lithium palladium hydride LiPd2H2 (P-3m1) by r2SCAN → mean atomic volume 10 Å^3/atom
spinel Y2CdS4 (Fd-3m) by GW (G0W0 from r²SCAN) → theoretical electronic band gap 2.7 eV
RuOsB2 (Imm2) by r2SCAN → ρ_calc 12.67 g/cm3, energy relative to the most stable decomposition products 85 meV/atom, crystal binding energy relative to isolated atoms 6.89 eV per atom, total DOS at the Fermi energy 0.56 per eV per atom
yttrium cobalt hydride YCoH4 (Cmcm) by r2SCAN → heat of formation -0.5 eV per atom
rhodium tantalum oxide RhTaO4 (I41md) by r2SCAN → heat of formation -2.2 eV per atom
rhombohedral Sb2Te3 by r²SCAN+D4 → ρ_calc 6.28 g/cm3, energy relative to the most stable decomposition products -36 meV/atom [experiment: density 6.44 g/cm³ (298 K)]
LiSiBO4 (I-4) by r2SCAN → high-frequency dielectric constant ε∞ 2.62
rubidium lutetium iodide RbLuI3 (P63/mmc) by r²SCAN+rVV10, from the optical spectrum → Drude plasma frequency 2.18 eV
Ba2CoMoO6 (Fm-3m) by r²SCAN+U → heat of formation -2.5 eV per atom
thorium iron silicide Th2FeSi3 (P6/mmm) by r2SCAN → net magnetic moment μ 0.0 Bohr magnetons per atom
SrCa3Pd (Pm-3m) by PBEsol → heat of formation -0.3 eV per atom
hafnium zirconium nitride HfZr2N3 (P-3m1) by r2SCAN → mean atomic volume 12 Å^3/atom
sodium aluminum telluride NaAlTe2 (Pna21) by r²SCAN+rVV10 → net magnetic moment μ 0.0 Bohr magnetons per atom
barium hafnium selenide Ba2HfSe4 (I4/mmm) by r2SCAN → net magnetic moment μ 0.0 Bohr magnetons per atom
intermetallic AuBi2 (Pa-3) by PBEsol with the coupling to phonons → Sommerfeld coefficient 5.93 mJ/(mol K²)
SrSc2Po4 (P2/c) by HSE06 → theoretical electronic band gap 1.0 eV